[PBE+D3] GeSn₂SiO₈ in P3 (remark: doubtful: it includes the strain energy of another functional's geometry): energy of mixing ΔE_mix (reference states: GeSi₃O₈ and GeSn₃O₈, both in space group P3) = -0.876 meV per atom